PBEsol predicts that ordered Ta0.5Nb0.5 (R-3m, #166) has an electronic DOS in a window of about ±0.4 eV centered on the Fermi energy of 1.308 states/eV per atom.
PBEsol gives α-molybdenum diboride (P6/mmm, #191) an electronic DOS in a window of about ±0.4 eV centered on the Fermi energy of 0.494 states/eV per atom.
PBE predicts that V(Fe)^× in β-iron monoboride (32-site supercell) has an electronic DOS in a window of about ±0.4 eV centered on the Fermi energy of 0.729 states/eV per atom, a spin polarization ratio near the Fermi energy of -54.87 %, a net spin magnetisation per cell of 16.78 μB and a largest local spin magnetic moment μ_spin of 1.502 μB.
PBE gives P(C) (next to 3 Hf and 3 Ti) in ordered Hf0.75Ti0.25C (R-3m, #166) (1/16 substitution) an electronic DOS in a window of about ±0.4 eV centered on the Fermi energy of 0.174 states/eV per atom.
LDA gives I(Te) (site 2 of 4) in NbWTe4 (niobium tungsten telluride) (Cm, #8) (1/24 substitution) (remark: doubtful: the average over energy may be far from the value at the Fermi level itself, and can even change the other way) an electronic DOS in a window of about ±0.4 eV centered on the Fermi energy of 0.437 states/eV per atom.
r2SCAN+rVV10 gives Si(Sb) (site 1 of 2) in Ge3Sb2Se6 (Cm, #8) (1/6 substitution) an electronic DOS in a window of about ±0.4 eV centered on the Fermi energy of 0.126 states/eV per atom.
r2SCAN+rVV10 gives VPBr (P63mc, #186) (remark: doubtful) an electronic DOS in a window of about ±0.4 eV centered on the Fermi energy of 0.481 states/eV per atom and a spin polarization ratio near the Fermi energy of -16.49 %.
PBEsol predicts that Ga(Si) in ordered ZrSi0.5Ge0.5 (Pmn21, #31) (12.5% Ga doping) has an electronic DOS in a window of about ±0.4 eV centered on the Fermi energy of 0.317 states/eV per atom.
PBE+D3(BJ) predicts that TaMoSe3Te (P3m1, #156) has an electronic DOS in a window of about ±0.4 eV centered on the Fermi energy of 0.403 states/eV per atom.
LDA gives HfRhGe (hafnium rhodium germanide) (P-62m, #189) an electronic DOS in a window of about ±0.4 eV centered on the Fermi energy of 0.592 states/eV per atom.
PBEsol gives ordered Hf0.5Ti0.5WO4 (P1, #1) an electronic DOS in a window of about ±0.4 eV centered on the Fermi energy of 0.419 states/eV per atom and an excess enthalpy over a mechanical mixture of Pc HfWO4 and Pc TiWO4 of 2.864 meV per atom.
LDA predicts that TaMoS2Se2 (P-6m2, #187) has an electronic DOS in a window of about ±0.4 eV centered on the Fermi energy of 0.375 states/eV per atom.
PBE predicts that Pt(Os) in Os (osmium) (P63/mmc, #194) (1/36 substitution) has an electronic DOS in a window of about ±0.4 eV centered on the Fermi energy of 0.607 states/eV per atom.
r2SCAN gives PdSe (palladium monoselenide) (P63/mmc, #194) an electronic DOS in a window of about ±0.4 eV centered on the Fermi energy of 0.532 states/eV per atom.
PBE predicts that V(Ge)^× in Si4GeC3 (P-43m, #215) (64-site supercell) (remark: doubtful: the average over energy may be far from the value at the Fermi level itself, and can even change the other way) has an electronic DOS in a window of about ±0.4 eV centered on the Fermi energy of 0.056 states/eV per atom.
PBEsol predicts that Cd(Al) in intermetallic IrCuAl4 (I422, #97) (1/16 substitution) has an electronic DOS in a window of about ±0.4 eV centered on the Fermi energy of 0.407 states/eV per atom.
LDA gives B(Si) in PbSiGe2 (P-4m2, #115) (1/8 substitution) an electronic DOS in a window of about ±0.4 eV centered on the Fermi energy of 0.182 states/eV per atom.
optB88-vdW predicts that Sb(W) (site 2 of 2) in WN (tungsten mononitride) (P63/mmc, #194) (1/16 substitution) has an electronic DOS in a window of about ±0.4 eV centered on the Fermi energy of 0.362 states/eV per atom.
PBE predicts that Hf2Nb2Mo2C5 (Cm) has an electronic DOS in a window of about ±0.4 eV centered on the Fermi energy of 0.352 states/eV per atom.
optB88-vdW predicts that O(N) in NbMoCN (R3m, #160) (25% O doping) has an electronic DOS in a window of about ±0.4 eV centered on the Fermi energy of 0.403 states/eV per atom.
r2SCAN gives As(Ge) in GeSi4C (P3m1, #156) (1/4 substitution) an electronic DOS in a window of about ±0.4 eV centered on the Fermi energy of 0.106 states/eV per atom.
revTPSS gives WMoN2 (P3m1) an electronic DOS in a window of about ±0.4 eV centered on the Fermi energy of 0.381 states/eV per atom.
r2SCAN+D3(BJ) gives As(S) (next to 1 Ti and 2 Zr) in ordered Zr0.5Ti0.5SSe (Pm, #6) (1/8 substitution) an electronic DOS in a window of about ±0.4 eV centered on the Fermi energy of 0.185 states/eV per atom.
TPSS gives Pb(Ag) in intermetallic Li4AgInSn2 (R-3m, #166) (1/4 substitution) an electronic DOS in a window of about ±0.4 eV centered on the Fermi energy of 0.310 states/eV per atom.